formula & space group & theory & remark & formation energy [eV per atom] & observed \\
\hline
BaNbP$_{2}$ & R$\bar{3}$m & OFR2 & doubtful: it includes the strain energy of another functional's geometry & -0.90 & - \\
Li2HfF6 & P312 & HSE & doubtful: it includes the strain energy of another functional's geometry & -3.57 & - \\
In3Ga2P2Sb3 & C2 & LDA & doubtful: it includes the strain energy of another functional's geometry & -0.15 & - \\
Zr$_{4}$TiN$_{5}$ & R$\bar{3}$m & r²SCAN & - & -1.96 & - \\
V$_{3}$Se & I$\bar{4}$2m & r2SCAN+D3(BJ)-ATM & - & -0.33 & - \\
LaAlB$_{2}$O$_{6}$ & R$\bar{3}$ & r²SCAN & - & -3.20 & - \\
fluorite-type silicon(IV) oxide & - & PBEsol+D3(BJ) & - & -1.77 & SiO2 (alpha, P3121): formation enthalpy = -910.94 kJ/mol (298 K) \\
Mg$_{2}$LuTaO$_{6}$ & R3 & LDA & doubtful: it includes the strain energy of another functional's geometry & -3.33 & - \\
Mg$_{2}$Sc$_{2}$Pt$_{3}$ & R$\bar{3}$m & GGA-PBEsol & - & -0.97 & - \\
FeNi6 & R-3m & r²SCAN & - & 0.00 & - \\
AuAg$_{2}$In$_{2}$ & I4mm & optB88-vdW & doubtful: it includes the strain energy of another functional's geometry & 0.01 & - \\
Ag$_{7}$In$_{3}$ & C2/m & GGA-PBEsol & - & -0.06 & - \\
Pt3C & P6322 & LDA & - & 0.38 & - \\
Bi$_{2}$Te$_{3}$ (dibismuth tritelluride) & C2/m & HSE06+D3(BJ) & doubtful: it includes the strain energy of another functional's geometry & -0.22 & Bi2Te3 (hexagonal, R-3m): formation enthalpy = -78.7 kJ/mol, or -0.163 eV/atom (298 K) \\
AlMoN2 & P-3m1 & GGA-PBEsol & - & -0.87 & - \\
La8Ga6AlTl & Fmm2 & GGA-PBEsol & - & -0.52 & - \\
TiTa2WS8 & P2/m & HSE06+D3(BJ) & - & -1.18 & - \\
SOBr$_{2}$ & P2$_{1}$/m & r2SCAN+D4 & doubtful: it includes the strain energy of another functional's geometry & -0.61 & - \\
Hf$_{3}$Mn$_{2}$Pd & P4/mmm & GGA-PBEsol & - & -0.39 & - \\
CsTaCl$_{3}$ & P6$_{3}$/mmc & mBEEF & doubtful: it includes the strain energy of another functional's geometry & -1.35 & - \\
ZrW$_{2}$S$_{8}$ & P$\bar{3}$m1 & r2SCAN+D3(BJ) & - & -0.72 & - \\
MnIr2Ge & Fm-3m & WC & - & -0.10 & - \\
AlGa$_{2}$ & I4/mmm & RPA@r2SCAN & - & 0.07 & - \\
HfTiC & P4/nmm & RPA@r2SCAN & - & -0.33 & - \\